{"compound": "monoclinic cesium rubidium lutetium telluride CsRb₂LuTe₃", "space_group": "No. 12", "method": "HSEsol", "electronic permittivity": 3.60, "lowest optical vibration at Γ [cm⁻¹]": 23, "highest vibration at Γ, with the longitudinal shift [cm⁻¹]": 186}
{"compound": "Fe2WO6", "space_group": "P42/mnm", "method": "HSE06, on the structure from r2SCAN+U", "electronic permittivity": 6.09}